Calculated properties

## amorphous InGaZnO$_4$, Ga atom (bonded to 4 O at 1.82 to 1.89 Å), pristine, quenched model 7
r²SCAN results
remark: such values missed their lab check; a learned potential made the glass; the sign means little, as η is near 1
⁷¹Ga quadrupole coupling C_Q (eQV_zz/h): 9.4 MHz
η (EFG): 0.95